Computed values

GaI3 (space group P21/c) was studied in HSE06 hybrid DFT, where its calculated electronic band gap equals 3.2 eV.

Within HSE06 hybrid DFT, LiYCu2As2 (space group P-3m1) is found to have a calculated electronic band gap of 0.0 eV.

Within HSE06 hybrid DFT, CaIn$_{2}$S$_{4}$ (calcium indium sulfide) (space group P-3m1) is found to have a calculated electronic band gap of 1.6 eV. Experiment gives CaIn2S4 (Fd-3m) an optical gap of 2.03 eV (powder, direct, hydrothermal microspheres, UV-Vis DRS Tauc plot).

Rh$_{2}$TeBr$_{5}$ (space group C2/m) was studied in HSE06 hybrid DFT, where its calculated electronic band gap equals 1.7 eV.

Within r²SCAN+rVV10, francium cesium palladium bromide (FrCsPdBr$_{4}$) (space group C2/m) is found to have a calculated electronic band gap of 0.9 eV.

AsO$_{2}$ (arsenic dioxide) (space group Pnma) was studied in an optimally tuned hybrid with spin-orbit coupling, where its calculated electronic band gap equals 6.6 eV.

Within GW (G0W0@r²SCAN), Ra2PbTeO6 (space group R-3) (start: r²SCAN) is found to have a calculated electronic band gap of 3.4 eV.

Nd$_{2}$TeS$_{2}$ (space group P-3m1) was studied in HSE06 hybrid DFT (remark: 4f levels left out), where its calculated electronic band gap equals 2.3 eV.

NbSiSe$_{4}$I$_{4}$ (space group P-1) was studied in HSE06 hybrid DFT, where its calculated electronic band gap equals 1.3 eV.

LiMgF3 (space group Imm2) was studied in HSE06 hybrid DFT, where its calculated electronic band gap equals 9.4 eV.

Within HSE06 hybrid DFT, LiBe(SO$_{4}$)F (space group Cc) is found to have a calculated electronic band gap of 8.8 eV.

NbSeI (space group R3m) was studied in r²SCAN+D4, where its calculated electronic band gap equals 0.6 eV.